Simulation summary

Formula  System  Functional  Remark  Shortest interatomic distance between F and N [Å]  Mean change of the bond vectors well away from the dopants [Å]
a free-standing (100) film of 6 cation layers cut from polar orthorhombic (Pca21) Hf0.5Zr0.5O2  polar axis c, Hf and Zr in alternate planes, 1×2 cell, bare, doped with 1 N for O and 1 F for O per 51 Å² cell, dopants in the second cation layer at the face with the lower vacuum level before doping  r2SCAN+rVV10  not checked against measurements; the doped film is only metastable  2.88  0.02